{"formula": "rhombohedral SnNaTeSe", "sg": "R3m, no. 160", "case": "under 8 GPa", "xc": "GGA-PBEsol", "DOS near E_F (about ±0.2 eV) [states/eV per atom]": 0.330, "⟨v_F⟩ [10⁵ m/s]": 5.783}